formula; system; functional; bond length from Bi to the ligand's ring N [Å]; shortest bond length from Bi to water [Å]; longest bond length from Bi to water [Å]
[Bi(C6H5N3)(H2O)8]³⁺ in aqueous solution; "tricapped trigonal prismatic, singlet, ligand bound by 1 ring N, protonated at ring N; ligand, in any protonation state: benzotriazole"; B3LYP-D4/C-PCM with no outer waters; 2.556; 2.523; 2.650